Computed values

We ran DFT (r2SCAN) on Co3V4Ta2C3 in C2/c and found that its intraband plasma frequency is 2.36 eV, its vF,rms is 2.13 ×10⁵ m/s, its ρλ is 20.3 ×10⁻¹⁶ Ω m², its minimum plasma frequency is 2.04 eV, its highest plasma frequency ωp in any direction is 2.69 eV and its ρ0λ along the best axis is 16.5 ×10⁻¹⁶ Ω m².

When IrPd3Na4O8 in C2/m is calculated with DFT (r2SCAN), the intraband plasma frequency is 0.25 eV, the vF,rms is 0.79 ×10⁵ m/s, the ρλ is 705 ×10⁻¹⁶ Ω m², the minimum plasma frequency is 0.12 eV, the highest plasma frequency ωp in any direction is 0.35 eV and the ρ0λ along the best axis is 386 ×10⁻¹⁶ Ω m².

We ran DFT (r2SCAN) on AgHfB in P-3m1 and found that its intraband plasma frequency is 2.70 eV, its vF,rms is 3.33 ×10⁵ m/s, its ρλ is 24.8 ×10⁻¹⁶ Ω m², its minimum plasma frequency is 2.59 eV, its highest plasma frequency ωp in any direction is 2.76 eV and its ρ0λ along the best axis is 24.0 ×10⁻¹⁶ Ω m².

When NiZr3Sc3Te2 in P-62m is calculated with DFT (r2SCAN), the intraband plasma frequency is 2.89 eV, the vF,rms is 2.90 ×10⁵ m/s, the ρλ is 18.2 ×10⁻¹⁶ Ω m², the minimum plasma frequency is 1.93 eV, the highest plasma frequency ωp in any direction is 4.20 eV and the ρ0λ along the best axis is 8.77 ×10⁻¹⁶ Ω m².